1. RuGdO4 (C2/c): DFT-HSE06 HSE06 maximum zone-center phonon frequency without the non-analytical term correction 785 cm^-1, HSE06-calculated scattering efficiency S of the strongest Raman band above 50 cm⁻¹ 1546.4 10⁻⁹ per cm and steradian, HSE06 differential Raman cross section per unit volume summed over all non-LO lines above 50 cm⁻¹ 4432.5 10⁻⁹ per cm and steradian, fraction of the total integrated Raman intensity in the strongest peak (HSE06) 35 %, dominant Raman peak frequency from the HSE06 hybrid functional 785 cm^-1